Computed values

At the r2SCAN+rVV10 level, the reaction [C5H7O2]* + Mo(NMe2)4 → NMe2* + [C5H7O2]Mo(NMe2)3* (Mo(NMe2)4 = tetrakis(dimethylamido)molybdenum) at a full inhibitor layer of acetylacetone (enol) (bound by Hacac → C5H7O2* + ½ H2; 3.4 per nm²), less one molecule per cell, on bare TiN(100) (1.78 nm² cell) (remark: not checked against measurements; an unconfirmed saddle; other bonds change too) shows a transition-state energy relative to the separated reactants of 1.57 eV and an E_a from the adsorbed state of 2.27 eV.
At the rev-vdW-DF2 level, substitutional defect Re_W in an unsupported 2H-WSe2 sheet one monolayer thick (remark: a lower bound, as the guest's own compounds aren't counted; not checked against measurements) shows a neutral defect formation energy under W-rich conditions, with μ_Re referenced to hcp Re of 1.57 eV and a neutral defect formation energy under Se-rich conditions, with μ_Re referenced to hcp Re of 0.09 eV.
According to rev-vdW-DF2, the reaction Ru(C2H5)Cp(CO)2* → Ru(C2H4)Cp(CO)2* + H* on Ru(0001) precovered with 1.9 (Cp) per nm² (lateral cell area: 1.59 nm²) has a carbon-hydrogen distance in the activated complex (bond being broken) of 1.55 Å, a ν_imag of the transition state (magnitude, slab frozen) of 851 cm⁻¹, a net Bader charge of the adsorbate at the transition state of -1.10 e and a zero-point vibrational energy correction to the forward reaction barrier of -0.17 eV.
According to HSE06, Si_Ce in fluorite CeO2 has a q_max (stable charge states) of 4 e and a lowest value of q among the stable charge states of 0.00 e.
At the PBE0-D3(BJ)//ωB97X-D3(BJ) level, gaseous FeF2(CO)3⁺ (sextet, cation of: tricarbonyldifluoroiron) (remark: a ground state's spin is unsure) shows an E_elec(S = 3/2) − E_elec(S = 5/2) of -0.04 eV.
At the PBEsol on rescaled r2SCAN geometries (VASP) level, Pt interstitial at the (111) ISF in cubic Ge in Fd-3m (in the q = 0 charge state) (remark: not checked against measurements) shows a segregation energy for the most stable site in the planar fault, with negative values meaning binding of -0.315 eV.
At the r2SCAN+rVV10 level, a free-standing (011) film of 8 cation layers cut from monoclinic (P21/c) ZrO2 (at +1.5% biaxial strain, bare) (remark: not checked against measurements) shows a surface energy γ (mean of both faces, relative to the equally strained crystal) of 1.74 J m-2, a relative energy (unstrained monoclinic P21/c bulk taken as zero) of 544.9 meV per cation, a ΔE_bulk of the parent crystal at the same strain vs. the strain-free m-phase (P21/c) of 13.8 meV per cation and a magnitude of the vacuum potential step across the slab of 0.00 eV.
According to transition-state theory on HSE06-D3(BJ)//r2SCAN+rVV10, bis(ethylcyclopentadienyl)ruthenium adsorbed on a full inhibitor layer of acetylacetone (enol) (bound by Hacac + OH* → C5H7O2* + H2O; 2.8 per nm²) on wurtzite CoO(0001) with 5.7 bridging OH per nm² (a model of native cobalt oxide) (slab cell with a surface area of 1.40 nm²) (remark: not checked against measurements; with estimated vibrations) has an activation energy for molecular desorption from the Arrhenius equation at 250 °C of 0.64 eV, a log10(k_des/s⁻¹) for molecular desorption at 150 °C of 10.6, a log10(k_des/s⁻¹) for molecular desorption at 250 °C of 12.1 and a log10(k_des/s⁻¹) for molecular desorption at 350 °C of 13.1.
At the HSE06 on r2SCAN geometries level, a Ga atom (bonded to 4 O and 1 H; to 5 O without the defect; 1.79 Å from the defect) at interstitial H (charge -1; as H on metal; nearest metals Zn at 1.6 Å, Ga at 1.8 Å, In at 3.1 Å, Ga at 3.2 Å and Ga at 3.2 Å) in amorphous mixed oxide of indium, gallium and zinc in the atomic proportions 1:2:1 (remark: such values missed their lab check; a learned potential made the glass; usually not the lowest form at this charge) shows a ⁷¹Ga quadrupole coupling constant (C_Q) of -20.1 MHz.
According to r2SCAN, Cu substituting for Ni at the Σ3 (111)[1-10] symmetric tilt grain boundary in CsCl-type NiAl (solute coverage of 7.04 nm⁻²) has a minimum Cu-Ni distance of 2.36 Å, a minimum Cu-Al distance of 2.44 Å, a Bader charge of the Cu solute of -1.58 e and an increase in normal expansion over the pure, solute-free grain boundary of 0.08 Å.
At the vdW-DF2 level, HfCl4/ZrN(100), clean surface (adsorbed as the whole molecule, 0.73 per square nanometre) (remark: the same calculation in r2SCAN+rVV10 missed its lab check) shows an adsorbate binding energy E_b (more negative = stronger binding) of -3.72 eV.
According to optB88-vdW//rev-vdW-DF2, MoNI* + H* → MoN* + HI* on the Mo/N-terminated β-Mo2N(001) surface (remark: this method puts whole depositions too far uphill) has an energy of reaction with all species adsorbed separately of 2.43 eV.
At the r2SCAN level, oxygen vacancy near the interface of silicon (001) with Si4O5N2 (layer: amorphous Si4O5N2, distance from interface 1: 0.6 Å, bonded atoms: 2 Si) (remark: one site in one model; the same calculation in HSE06 missed its lab check) shows an effective Hubbard correlation energy U of the defect at charge +1 of -0.40 eV, an effective Hubbard correlation energy U of the defect at charge 0 of 2.13 eV and an effective Hubbard correlation energy U of the defect at charge -1 of 0.30 eV.
At the r2SCAN-D4//ωB97X-D3(BJ) level, the gas-phase dissociative ionization e⁻ + InH2(NEt2) → InH(NEt2) + H⁺ + 2 e⁻ (remark: not checked against measurements) shows a thermodynamic threshold (T = 0 K) of 16.49 eV.
According to DD-PBE0 on HSE06 geometries, the C_i–O_i pair in 4H-SiC in P63mc (4H polytype, charge +1, spin 1/2, about Cs symmetry, nucleus: C with 4 Si at 1.79 to 1.91 Å, 2.85 Å from the atom with the most spin, mean of 2 alike) has an isotropic HFCC for ¹³C of 24.2 MHz, a dipolar part of the ¹³C hyperfine interaction, (A∥ − A_iso)/2 of 3.15 MHz and a Voronoi atomic spin population ρ of 0.030 electrons.
According to HSE06-D3(BJ)//r2SCAN+rVV10 with a ωB97M-V cluster correction, the etch step (*O)3SiCl + HCl(g) → (*O)2SiCl2 + *OH (HCl breaking the Si-O back bond) on OH-functionalized amorphous SiO2 at 4.1 OH/nm² (at the Si atom initially coordinated to three O at 1.61, 1.62 and 1.64 Å and one Cl at 2.04 Å, breaking the 1.64 Å bond, 1.45 nm² supercell) (remark: not checked against measurements; one patch of a glass that a learned potential made; one site of one small amorphous model; the reference surface relaxed to a lower form; the surface is metastable, as it has a lower form) has an E_ads = E(surface + reactant) − E(surface) − E(reactant) of -0.45 eV and an energy of the product state with respect to the non-interacting reactants of -0.58 eV.